DFT results

- MgPtO<sub>3</sub> in R3c: r2SCAN meta-GGA B<sub>0</sub> 201 GPa
- SrAuP in P6<sub>3</sub>/mmc: r²SCAN+rVV10 B<sub>0</sub> 74 GPa
- tungsten phosphide (WP) in I4<sub>1</sub>md: r2SCAN meta-GGA B<sub>0</sub> 256 GPa
- TiCo<sub>7</sub> in Fm-3m: r2SCAN meta-GGA B<sub>0</sub> 192 GPa